{"formula": "amorphous 45.5Ta2O5·36.4Bi2O3·18.2TiO2", "xc": "r²SCAN with HSE06's shift", "remark": "a learned potential made the glass", "calculated Tauc gap [eV]": 3.98, "n at 633 nm": 2.282}
{"formula": "amorphous Ge37Si5Se58", "xc": "r²SCAN with HSE06's shift", "remark": "a learned potential made the glass; this method failed a lab check: Tauc gap, between like materials", "calculated Tauc gap [eV]": 1.29}
{"formula": "amorphous Si0.48B0.27Mg0.25O1.384N0.154", "xc": "r²SCAN with HSE06's shift", "remark": "a learned potential made the glass", "calculated Tauc gap [eV]": 6.27, "n at 633 nm": 1.565}
{"formula": "amorphous Ge20Sb50S30", "xc": "r²SCAN with HSE06's shift", "remark": "a learned potential made the glass; this method failed a lab check: Tauc gap, between like materials", "calculated Tauc gap [eV]": 0.271}
{"formula": "amorphous Al0.76B0.24O1.018N0.321", "xc": "r²SCAN with HSE06's shift", "remark": "a learned potential made the glass", "calculated Tauc gap [eV]": 5.18, "n at 633 nm": 1.755}
{"formula": "amorphous 83TiO2·17ZrO2", "xc": "r²SCAN with HSE06's shift", "remark": "a learned potential made the glass", "calculated Tauc gap [eV]": 4.01, "n at 633 nm": 2.421}
{"formula": "amorphous Hf0.78Si0.22O0.8N0.8", "xc": "r²SCAN with HSE06's shift", "remark": "a learned potential made the glass", "calculated Tauc gap [eV]": 3.51, "n at 633 nm": 2.319}
{"formula": "amorphous Si72Y23Al5 oxynitride with 43% N", "xc": "r²SCAN with HSE06's shift", "remark": "a learned potential made the glass", "calculated Tauc gap [eV]": 4.92, "n at 633 nm": 1.864}
{"formula": "amorphous Ge13Sb30Se57", "xc": "r²SCAN with HSE06's shift", "remark": "a learned potential made the glass; this method failed a lab check: Tauc gap, between like materials", "calculated Tauc gap [eV]": 1.26}
{"formula": "amorphous 68.4HfO2·16.4La2O3·15.1Nb2O5", "xc": "r²SCAN with HSE06's shift", "remark": "a learned potential made the glass", "calculated Tauc gap [eV]": 4.55, "n at 633 nm": 2.113}
{"formula": "amorphous 50Ta2O5·26Bi2O3·24Nb2O5", "xc": "r²SCAN with HSE06's shift", "remark": "a learned potential made the glass", "calculated Tauc gap [eV]": 4.19, "n at 633 nm": 2.168}
{"formula": "amorphous Si51Ti25La18Zr6 oxide", "xc": "r²SCAN with HSE06's shift", "remark": "a learned potential made the glass", "calculated Tauc gap [eV]": 4.66, "n at 633 nm": 1.826}
{"formula": "amorphous La50Nb19Hf17Bi14 oxide", "xc": "r²SCAN with HSE06's shift", "remark": "a learned potential made the glass", "calculated Tauc gap [eV]": 4.16, "n at 633 nm": 2.128}
{"formula": "amorphous SiO1.31N0.46", "xc": "r²SCAN with HSE06's shift", "remark": "a learned potential made the glass", "calculated Tauc gap [eV]": 5.86, "n at 633 nm": 1.613}
{"formula": "amorphous 66.7SiO2·18.7K2O·10.7Al2O3·4B2O3", "xc": "r²SCAN with HSE06's shift", "remark": "a learned potential made the glass", "calculated Tauc gap [eV]": 6.07, "n at 633 nm": 1.468}
{"formula": "amorphous Si15As5Te50S30", "xc": "r²SCAN with HSE06's shift", "remark": "a learned potential made the glass; this method failed a lab check: Tauc gap, between like materials", "calculated Tauc gap [eV]": 0.846}